Within RPBE, W self-diffusion in bulk W (remark: the same calculation in r2SCAN missed its lab check) is found to have a migration barrier of the W vacancy of 1.69 eV.